[vdW-DF3-opt1] tetragonal OsTl₂ [I4/mmm, tetragonal]: near-Fermi-level density of states (DOS, window half-width ≈ 0.2 eV) = 1.022 states/eV per atom, mean Fermi velocity ⟨vF⟩ = 2.966 10⁵ m/s
[SCAN+rVV10] trigonal GeSb₂Sc₂Te₇ [P3̄m1, trigonal], (0001) plane strained biaxially by -1%: computed E_gap = 0.20 eV
[MACE-MPA-0 (machine-learned potential)] BaCa2LaIr [P4/mmm]: B0 = 30 GPa
[PET-MAD-S 1.6+D3(BJ) (machine-learned potential)] monoclinic ordered BCl₀.₅Br₂.₅ [Pm, monoclinic], at 2 gigapascals: cell volume per atom = 25.1 Å³ per atom
[OFR2] rhombohedral BaPdZn₂ [R3̄m, rhombohedral], (0001) plane strained biaxially by +1.2%: near-Fermi-level density of states (DOS, window half-width ≈ 0.2 eV) = 0.581 states/eV per atom, mean Fermi velocity ⟨vF⟩ = 5.005 10⁵ m/s, E_strained − E_unstrained = 3.185 meV per atom, average in-plane normal stress (+ tensile, − compressive) = 1.757 GPa
[PET-OMat-S (machine-learned potential)] Sc3PtGa5 [P-62m]: formation energy from the elements = -0.77 eV/atom
[evGW@r2SCAN] tetragonal Br₆K₂Te [I4/m, tetragonal], using the Rb₂TeBr₆ cell parameters: computed min. direct gap = 4.594 eV
[HSE06] tetragonal Ag₂Ru₅ [I4/mmm, tetragonal]: cell volume per atom = 14.4 Å³ per atom
[PBEsol] rhombohedral ordered Al₀.₅Ga₀.₅ [R3̄m, rhombohedral] (remark: doubtful): out-of-plane (c-axis) ρλ product = 4.860 10⁻¹⁶ Ω m²
[r2SCAN] monoclinic S₅SrZn₄ [C2/m, monoclinic] (remark: doubtful): harmonic average of the effective mass of holes over crystal directions = 0.655 m₀
[rev-vdW-DF2] cubic AlGeNi [F4̄3m, cubic]: lowest q = 0 optical phonon frequency ν_opt (minus sign if imaginary) = 194.4 cm-1
[PET-OMat-S+D3(BJ) (machine-learned potential)] HfSnS4 [P3m1], +4.5% uniaxial strain along [1-100] (remark: without LO-TO splitting): ω_max(Γ) = 344 cm-1
[HSE06] orthorhombic ordered In₀.₂₅Al₀.₇₅As [Pmm2, orthorhombic]: computed E_gap = 1.98 eV
[LDA (VWN)] cubic CHfN₃Ti₃ [Pm3̄m, cubic], using the HfZr₃CN₃ cell parameters: near-Fermi-level density of states (DOS, window half-width ≈ 0.2 eV) = 0.441 states/eV per atom
[SevenNet-l3i5 (machine-learned potential)] Cu4Cd2SiGeS8 [Pm]: lowest q = 0 optical phonon frequency ν_opt (minus sign if imaginary) = 47.78 cm-1
[SevenNet-l3i5 (machine-learned potential)] cubic Ag₃FO₄S [P4̄3m, cubic], ε_[110] = -1%, uniaxial: E_strained − E_unstrained = 0.071 meV per atom, uniaxial stress (+ tensile, − compressive) = -0.159 GPa
[HSE06] monoclinic AlGaIn₂Se₄ [C2, monoclinic], (001) plane strained biaxially by +3%: computed E_gap = 1.97 eV
[MACE-MPA-0 (machine-learned potential)] rhombohedral CSi₇Sn₂ [R3m, rhombohedral]: lowest q = 0 optical phonon frequency ν_opt (minus sign if imaginary) = 46.07 cm-1
[MS0] rhombohedral Ag₃Bi₂FrRb₂ [R3̄m, rhombohedral]: harmonic average of the effective mass of holes over crystal directions = 0.527 m₀
[HSE06] tetragonal Sc₂Te [I4/mmm, tetragonal], (001) plane strained biaxially by -3% (remark: without LO-TO splitting): ω_max(Γ) = 327 cm-1
[rMGGAC] rhombohedral AlAuS₂ [R3̄m, rhombohedral]: computed E_gap = 2.27 eV
[MS2] Ge2Si [P-3m1], -0.75% biaxial strain in the (0001) plane: E_strained − E_unstrained = 1.685 meV per atom, average in-plane normal stress (+ tensile, − compressive) = -1.566 GPa
[r2SCAN] tetragonal AgCu [I4₁/amd, tetragonal]: computed E_gap = 0.00 eV
[PBEsol] tetragonal GeTa [I4₁/amd, tetragonal]: ρλ perpendicular to the c-axis = 8.038 10⁻¹⁶ Ω m², out-of-plane (c-axis) ρλ product = 8.774 10⁻¹⁶ Ω m²
[HSE06] tetragonal AgTe₂Y [P4̄2₁m, tetragonal]: computed E_gap = 1.49 eV
[SCAN0] trigonal K₃MoNaO₈W [P3m1, trigonal], ε_[112̄0] = +0.5%, uniaxial: computed min. direct gap = 7.400 eV
[PBEsol] diamond (C): total (electronic + ionic) dielectric constant = 5.9; vs experimental value: static permittivity = 5.5 (diamond)
[HSE06+D3(BJ)] alpha-AuF₆O₂, at 2 gigapascals: maximum local spin moment = 0.314 μ_B
[rVV10] In4TeSeS2 [R3m]: formation energy from the elements = -0.47 eV/atom
[PBEsol] orthorhombic GeN₂Zn, +2.25% (001) biaxial strain, out-of-plane dimension fixed: total (electronic + ionic) dielectric constant = 11.5
[PBEsol] monoclinic PtSi [C2/m, monoclinic]: near-Fermi-level density of states (DOS, window half-width ≈ 0.2 eV) = 0.297 states/eV per atom, mean Fermi velocity ⟨vF⟩ = 10.70 10⁵ m/s, modulus of rigidity (Hill average) = 27.29 GPa, modulus of elasticity (Hill average) = 77.96 GPa, Poisson's ratio (Voigt–Reuss–Hill average) = 0.428, speed of sound (longitudinal, polycrystalline) = 4.328 km/s
[PBEsol] monoclinic Ge₄MoNbTi₆ [C2/m, monoclinic]: cell volume per atom = 15.4 Å³ per atom